PBEsol on HSE06 geometries gives magnesium at a substitutional site in cubic diamond (C) (charge +1, spin 3/2, about Td symmetry, nucleus: C with 3 C at 1.49 Å and 1 Mg at 1.87 Å, with the most spin, mean of 4 alike) an A_iso(¹³C) of 11.4 MHz, a dipolar ¹³C hyperfine coupling constant T (A∥ = a_iso + 2T) of 15.8 MHz and a net spin within the atom's Voronoi cell of 0.385 electrons.
LAK ΔSCF on r2SCAN geometries predicts that a Zn atom (with a share of the trapped electrons; neighbours O at 1.91, 1.94 and 2.07 Å; nearest metal In at 2.66 Å; 1.99 Å from the defect) at an O vacancy holding one H (charge -1; as H on metal; the missing O was bonded to 1 In and 3 Zn; nearest metals In at 1.6 Å, In at 1.8 Å, Zn at 2.0 Å, Zn at 3.6 Å and In at 3.9 Å) in a-InGaZnO4 obtained at a quenching rate of 270 K ps⁻¹ (remark: not checked against measurements; a learned potential made the glass; metals trap two of the electrons, and in HSE06 such forms are almost never as stable as charge +1; includes a lasting rearrangement of the glass; without the cell's charged background, about 0.2 eV higher per unit of positive charge) has a Zn 2p core-level shift (CLS) from the mean Zn binding energy in the pristine film of 0.51 eV.
r2SCAN on r2SCAN+rVV10 geometries predicts that a Hf atom (in C9H17HfN2; bonded to 2 N and 5 C, and to N of the surface) of the adsorbed product of the step N-H* + HfCp(NMe2)3 → N-Hf(C5H5)(NMe2)2* + HNMe2 on β-Si3N4(0001) with 6.0 NH2 and 6.0 NH per nm² (coverage 0.67 per nm²) (remark: the product may have lower forms) has a Bader charge on Hf in the ground state of 2.31 e, a Bader charge on Hf in the core-hole state, including the charge of the hole of 2.26 e and an adsorbate Bader electron gain in the core-hole state (overstates charge transfer) of 0.29.
r2SCAN on r2SCAN+rVV10 geometries gives a C atom (bonded to H and 2 C, and to 2 Ir of the surface; C-C 1.45 to 1.48 Å, C-surface Ir 2.14 to 2.34 Å) of intact adsorbed CoCp2 on bare Ir(111) (coverage 0.98 per nm²) (remark: partly dissociated, with a bond stretched by over 18%) a Bader charge on C in the ground state of -0.24 e, a Bader charge on C in the core-hole state, including the charge of the hole of -1.13 e and an adsorbate Bader electron gain in the core-hole state (overstates charge transfer) of 0.93.
PBE0-D3(BJ)//ωB97X-D3(BJ) gives gaseous RuOF4 a singlet–triplet energy difference (triplet minus singlet) of 22.1 kJ/mol.
LAK predicts that lutetium ruthenium germanide (Lu3Ru2Ge3) (space group #63) (relaxed using the r2SCAN functional, a the shortest axis and c the longest) has an average Fermi velocity of 3.71 ×10⁵ m/s.
rev-vdW-DF2 gives CH2NH2/NbSi2(10-12) (Si-terminated) a Bader net charge Q_ads of -0.62 e, a work function shift on adsorption at 1 adsorbate per 1.53 nm² of -0.47 eV and a highest-frequency harmonic mode of the adsorbate of 3375 cm^-1.
r2SCAN on RPBE geometries gives Pd on Co's site at the prismatic ⟨a⟩ edge dislocation in Co (space group P63/mmc) (Burgers vector 1/3⟨11-20⟩, line along [0001], glide plane (1-100), one defect per 8.2 Å of line) (remark: this method missed its lab check in other metals; this method wrongly puts fcc cobalt below hcp) a binding energy to the dislocation (positive = attractive) of 1.00 eV.
ωB97X-D3(BJ) predicts that gaseous Ru(CO)3(NCMe) (name: (acetonitrile)tricarbonylruthenium) has a θ_max(C–Ru–N) of 173 deg.
DFT (r2SCAN) predicts that a zinc substitutional on ruthenium in CsCl-type AlRu (remark: not checked against measurements) has a relaxation volume ΔV_rel of 1.7 Å^3, a rate of change of formation energy with (001) in-plane biaxial tensile strain of -25 meV/% and a dE_f/dε (uniaxial stress ∥ [100], tensile ε > 0) of -9 meV/%.
hybrid DFT (HSE06) predicts that an osmium substitutional on hafnium in monoclinic HfO2 (space group #14) (most stable geometry for each charge state) (remark: not checked against measurements) has an E(0/1+) - E_VBM of 2.66 eV, a pressure coefficient of ε(+1/0) − EV of 1 meV/GPa and a linear pressure coefficient of E_CBM − ε(+1/0) of -1 meV/GPa.
rev-vdW-DF2 gives cyclo[CCHCH(O)CHCH]_ad + O_ad → cyclo[CCCH(O)CHCH]_ad + OH_ad on the (10-11) surface of Ru (remark: not checked against measurements) a reaction energy with each species adsorbed separately of 0.84 eV.
rev-vdW-DF2//r2SCAN+rVV10 gives the reaction [C3H7O]* + Mo(CO)6 → [C3H7O]Mo(CO)5* + CO at a full inhibitor layer of isopropanol (bound by iPrOH + OH* → C3H7O* + H2O; 3.6 per nm²), less one molecule per cell, on amorphous Al2O3 surface with an OH density of 7.2 nm⁻² (surface cell area 1.11 nm²) (remark: not checked against measurements; one patch of a glass that a learned potential made; the slab has a lower form) a transition-state energy referenced to the reactants at infinite separation of 0.90 eV, a ΔE‡ (from the adsorbed state) of 1.40 eV, a ΔEr for forming the adsorbed products from the non-interacting reactants of 0.53 eV and a ΔEr for non-interacting reactants going to non-interacting products of 0.54 eV.
r2SCAN+rVV10 predicts that adsorbed AsH3 on the NH-terminated TiN(111) surface, with NH groups occupying all of the next N positions (intact molecule, surface coverage 1.08 nm^-2) (remark: not checked against measurements; an idealized termination) has an Ead (negative values indicate attraction to the surface) of -0.23 eV.
rev-vdW-DF2 gives the reaction Ti(N(CH3)2)3(Cp)* → Ti(CH3NCH2)(N(CH3)2)2(Cp)* + H* on Al-terminated γ-TiAl(110) (remark: this method puts whole depositions too far uphill) a reaction energy with each species adsorbed separately of -0.20 eV.
harmonic transition-state theory on optB88-vdW//rev-vdW-DF2 gives the reaction SiCl2CH3* → SiClCH3* + Cl* on Si-terminated tetragonal MoSi2(112) (remark: the same calculation in rev-vdW-DF2 missed its lab check on barriers; no saddle, as the path falls straight to the products) a lg(k_fwd/s⁻¹) at 200 °C of 7.1, a lg(k_fwd/s⁻¹) at 300 °C of 8.0, a lg(k_fwd/s⁻¹) at 400 °C of 8.6 and a log10 kb (s⁻¹ per site, unit coverages) at 300 °C of 6.1.
DFT (r2SCAN) predicts that a niobium substitutional on zinc in wurtzite ZnO (in the q = +3 charge state) has a ⟨q_Bader⟩ over 4 O atoms at 1.9 Å from the defect centre of -1.21 e, a Bader charge of one O atom 2.2 Å from the defect center of -1.30 e, a ⟨q_Bader⟩ over 3 Zn atoms at 3.2 Å from the defect centre of 1.28 e, a ⟨q_Bader⟩ over 7 Zn atoms at 3.4 Å from the defect centre of 1.28 e and a Bader charge of one Zn atom 5.4 Å from the defect center of 1.23 e.
a mean-field microkinetic model on rev-vdW-DF2 (worse than guessing on published processes) predicts that thermal ALD of Rh on Rh(111) from [RhCl(PF3)2]2, then NH3 (doses: 10 Pa for 2 s then 100 Pa for 10 s, with 5 s purges) (remark: this model missed its lab check; depends on steps whose barriers are unknown; self-limited growth) has a net number of Rh atoms deposited per unit area per cycle at 300 °C of 0.22 atoms/nm² and a net number of Rh atoms deposited per unit area per cycle at 400 °C of 4.3 atoms/nm².
DFT (r2SCAN) predicts that lithium niobium oxide (LiNbO3) (space group #161) (LiNbO3-type, (0001)[1-100] shear, other stress components relaxed) has a linear-elastic shear modulus of 59 GPa.
DFT (r2SCAN) gives a Ga atom (bonded to 4 O at 1.83 to 1.89 Å) in a-Ga-Zn-O (cation ratio Ga:Zn = 1:2) (defect-free quenched configuration #1) (remark: such values missed their lab check; a learned potential made the glass) a NQCC C_Q for Ga-71 of 16.3 MHz and a quadrupolar asymmetry parameter ηQ of 0.83.
DFT (PBEsol) gives randomly distributed Ti_Si substitutional defects in titanium silicide (TiSi2) (space group #63) (concentration 18% on the silicon sublattice, 12.1 per 100 sites overall) (remark: a cell changed shape, which a film might not allow) a Fermi-level DOS per atom of 0.56 states/(eV atom).
PBE0-D3(BJ)//ωB97X-D3(BJ) predicts that the gas-phase dissociative ionization e⁻ + MoCpH → MoH + Cp⁺ + 2 e⁻ (remark: not checked against measurements; a ground state's spin is unsure) has a thermodynamic threshold energy at 0 K of 11.19 eV.
HSE06-D3//r2SCAN+rVV10 predicts that 3-hexyne adsorbed on amorphous SiO2 with 2.1 OSiMe3 and 2.1 OH per nm² (coverage 0.69 per nm², intact) (remark: not checked against measurements; distant slab atoms move, so it may depend on the cell's size; one small patch, and a learned potential made the glass; the surface is metastable, as it has a lower form; at best metastable, as a reacted form is lower in r2SCAN+rVV10) has an Ead (negative values indicate attraction to the surface) of -0.73 eV.
optB88-vdW//rev-vdW-DF2 gives HCl* → Cl* + H* on Cl-precovered Mo(110) (5.3 Cl atoms/nm²) (supercell area of 1.12 nm²) (remark: not checked against measurements; an adsorbed state may be short-lived; the layer rearranges into a higher form than its reference, and a lower one may exist) a reaction energy with each species adsorbed separately of -1.86 eV.